Simulation summary

Q: What does TASK on r2SCAN geometries give for AlAs:C (F-43m, [C] = 1.4×10²¹ cm⁻³, 6.25% of the As sublattice) (periodic dopants in charge state q = 0, undoped lattice parameters from r2SCAN, w/o SOC) (remark: not checked against measurements)?
A: The Fermi level below the valence band edge (undoped host with as many holes in jellium) is 0.231 eV.

Task: estimate the r2SCAN meta-GGA result for GaP:Zn (F-43m, [Zn] = 1.5×10²¹ cm⁻³, 6.25% of the Ga sublattice) (periodic dopants in charge state q = 0, undoped lattice parameters from r2SCAN, w/o SOC) (remark: not checked against measurements).
Answer: Fermi level below the valence band edge (undoped host with as many holes in rigid bands) 0.335 eV and density of states at the Fermi level (undoped host with as many holes in rigid bands) 7.3e+21 per eV per cm³

Task: estimate the r2SCAN on r2SCAN+rVV10 geometries result for 2H-WSe2:V (P63/mmc, [V] = 6.7×10²⁰ cm⁻³, 4.17% of W sites) (bulk layered structure, periodically repeated neutral impurities, r2SCAN+rVV10 lattice of the pure host, spin-orbit coupling not included) (remark: not checked against measurements; the sampled k-points may miss some valleys).
Answer: Fermi level below the valence band edge (undoped host with as many holes in jellium) 0.293 eV

Q: What does r2SCAN meta-GGA give for BAs (F-43m) with C on 3.12% of the As sites (1.1×10²¹ cm⁻³) (periodic array of neutral dopants, at the undoped r2SCAN lattice, no spin-orbit coupling) (remark: not checked against measurements)?
A: The Fermi level below the valence band edge (undoped host with as many holes in rigid bands) is 0.391 eV and the density of states at the Fermi level (undoped host with as many holes in rigid bands) is 4.7e+21 per eV per cm³.